Simulation summary

amorphous In-Zn oxide (In:Zn = 1:5), O atom (bonded to 2 In and 3 Zn; 3.88 Å from the defect) at an O vacancy holding two H (charge 0; as two H on metals; the missing O was bonded to 2 In and 2 Zn; nearest metals Zn at 1.9 Å, In at 2.2 Å, In at 2.5 Å, Zn at 2.7 Å and Zn at 3.6 Å) / LAK on r2SCAN geometries (remark: such values missed their lab check; a learned potential made the glass) / quadrupole coupling C_Q of ¹⁷O -1.31 MHz
H-terminated Si(100)-(2×1) (one H per dimer atom), etch step (*Si)2(*SiH)Si• + FNO(g) → (*Si)2(*SiH)SiF + NO(g) (the dangling bond taking F from FNO), A_cell = 1.18 nm² / HSE06-D3(BJ)//r2SCAN+rVV10 with a ωB97M-V cluster correction (remark: r2SCAN+rVV10 missed its lab check on barriers; no saddle was found; other bonds change too; semilocal DFT tends to lower or remove radicals' barriers) / overall barrier (largest rise from any state to a later one, desorption included) 1.50 eV